DFT results

According to r2SCAN+rVV10, Cl6 H1 Os1 Tl1 (Cm) has a DOS-weighted average of E − E_VBM over occupied H 1s states of -7.46 eV, a n(Cl 3p) per atom summed over filled states of 5.3 and a DOS-weighted average of E − E_VBM over occupied Cl 3p states of -3.41 eV.
According to r2SCAN+rVV10, rubidium thallium gallium bromide (Rb2TlGaBr4) (P2/m) has a DOS-weighted average of E − E_VBM over occupied Ga 4s states of -2.73 eV, a n(Ga 4p) per atom summed over filled states of 0.8, a n(Br 4p) per atom summed over filled states of 5.6 and a DOS-weighted average of E − E_VBM over occupied Br 4p states of -1.50 eV.
According to r2SCAN+rVV10, cesium lithium bismuth selenide (CsLiBi2Se4) (Cmcm) has a DOS-weighted average of E − E_VBM over occupied Se 4p states of -1.74 eV.
At the r2SCAN+rVV10 level, KGaSe2 (C2/c) shows a DOS-weighted average of E − E_VBM over occupied Se 4p states of -1.69 eV.
At the r2SCAN+rVV10 level, calcium silver tin selenide (CaAg2SnSe4) (I222) shows a DOS-weighted average of E − E_VBM over occupied Se 4p states of -3.58 eV.
According to r2SCAN+rVV10, La2ZnSe4 (Fd-3m) has a DOS-weighted average of E − E_VBM over occupied Se 4p states of -1.39 eV.
At the r2SCAN+rVV10 level, LaAgTe2 (P-421m) shows a DOS-weighted average of E − E_VBM over occupied Te 5s states of -10.48 eV, a n(Te 5p) per atom summed over filled states of 4.6 and a DOS-weighted average of E − E_VBM over occupied Te 5p states of -2.04 eV.
According to r2SCAN+rVV10, potassium lead sulfide (K2Pb2S3) (I213) has a DOS-weighted average of E − E_VBM over occupied S 3p states of -1.22 eV.
At the r2SCAN+rVV10 level, barium lead telluride (BaPb3Te4) (Cmmm) shows a DOS-weighted average of E − E_VBM over occupied Te 5s states of -10.12 eV, a n(Te 5p) per atom summed over filled states of 4.7 and a DOS-weighted average of E − E_VBM over occupied Te 5p states of -1.47 eV.
According to r2SCAN+U, rubidium calcium plutonium chloride (RbCaPuCl6) (P-31c) has a DOS-weighted average of E − E_VBM over occupied Cl 3p states of -2.69 eV.
At the r2SCAN+rVV10 level, rubidium silver scandium chloride (RbAgScCl5) (C2/c) shows a DOS-weighted average of E − E_VBM over occupied Cl 3p states of -2.40 eV.
According to r2SCAN+U+rVV10, calcium manganese indium bromide (CaMnInBr5) (C2/c) has a DOS-weighted average of E − E_VBM over occupied Br 4p states of -2.16 eV.
At the r2SCAN+rVV10 level, Cl6 Ge1 K2 Sn1 (R3) shows a DOS-weighted average of E − E_VBM over occupied Ge 4s states of -6.36 eV, a n(Ge 4p) per atom summed over filled states of 1.6, a n(Cl 3p) per atom summed over filled states of 5.5 and a DOS-weighted average of E − E_VBM over occupied Cl 3p states of -3.29 eV.
According to r2SCAN+rVV10, potassium aluminum telluride (K3AlTe3) (P21/c) has a DOS-weighted average of E − E_VBM over occupied Te 5p states of -1.19 eV.
According to r2SCAN+rVV10, AcPtBr (P-3m1) has a DOS-weighted average of E − E_VBM over occupied Br 4p states of -3.94 eV.
At the r2SCAN+U+rVV10 level, cesium lead cobalt chloride (CsPbCoCl5) (C2/c) shows a DOS-weighted average of E − E_VBM over occupied Co 3d states of -3.22 eV, a n(Cl 3p) per atom summed over filled states of 5.6 and a DOS-weighted average of E − E_VBM over occupied Cl 3p states of -1.97 eV.
At the r2SCAN+rVV10 level, barium indium phosphide (BaIn2P2) (P63/mmc) shows a DOS-weighted average of E − E_VBM over occupied P 3p states of -2.92 eV.
At the r2SCAN+rVV10 level, As1 I1 Se1 (P21/c) shows a DOS-weighted average of E − E_VBM over occupied I 5p states of -1.84 eV.
At the r2SCAN+rVV10 level, potassium erbium telluride (KErTe2) (R-3m) shows a DOS-weighted average of E − E_VBM over occupied Te 5p states of -1.81 eV.
According to r2SCAN+rVV10, BaAu2SiS4 (I222) has a DOS-weighted average of E − E_VBM over occupied S 3p states of -3.81 eV.
At the r2SCAN+rVV10 level, francium silver thorium sulfide (FrAgThS3) (Cmcm) shows a DOS-weighted average of E − E_VBM over occupied S 3p states of -1.83 eV.
At the r2SCAN+rVV10 level, thallium silver iodide (Tl3AgI5) (P-62c) shows a DOS-weighted average of E − E_VBM over occupied I 5p states of -1.89 eV.
At the r2SCAN+U+rVV10 level, KCoAlCl6 (C2) shows a DOS-weighted average of E − E_VBM over occupied Cl 3p states of -1.95 eV.
According to r2SCAN meta-GGA, Cl1 In5 S5 (P21/m) has a DOS-weighted average of E − E_VBM over occupied Cl 3p states of -3.28 eV.
According to r2SCAN+rVV10, RbAs2S4 (P-1) has a DOS-weighted average of E − E_VBM over occupied S 3p states of -2.63 eV.
At the r2SCAN+rVV10 level, strontium tin telluride (Sr5SnTe6) (C2/m) shows a DOS-weighted average of E − E_VBM over occupied Te 5p states of -1.44 eV.
According to r2SCAN+U, cesium lithium neptunium chloride (CsLiNpCl6) (P-31c) has a DOS-weighted average of E − E_VBM over occupied Cl 3p states of -1.46 eV.
At the r2SCAN+rVV10 level, cesium thallium magnesium bromide (CsTlMgBr6) (P312) shows a DOS-weighted average of E − E_VBM over occupied Br 4p states of -1.07 eV.
According to r2SCAN+rVV10, RbPbInTe3 (Cmcm) has a DOS-weighted average of E − E_VBM over occupied In 5s states of -6.02 eV, a n(In 5p) per atom summed over filled states of 1.8, a n(Te 5s) per atom summed over filled states of 1.8, a DOS-weighted average of E − E_VBM over occupied Te 5s states of -10.57 eV, a n(Te 5p) per atom summed over filled states of 4.5 and a DOS-weighted average of E − E_VBM over occupied Te 5p states of -1.92 eV.
At the r2SCAN+rVV10 level, copper indium iodide (CuInI4) (I-4) shows a DOS-weighted average of E − E_VBM over occupied I 5p states of -2.51 eV.
At the r2SCAN+rVV10 level, Ca2AgPaS5 (Cmc21) shows a DOS-weighted average of E − E_VBM over occupied S 3p states of -2.09 eV.
According to r2SCAN+rVV10, Ag1 Al2 I1 Te3 (Cm) has a DOS-weighted average of E − E_VBM over occupied Te 5p states of -2.84 eV, a n(I 5p) per atom summed over filled states of 5.3 and a DOS-weighted average of E − E_VBM over occupied I 5p states of -3.02 eV.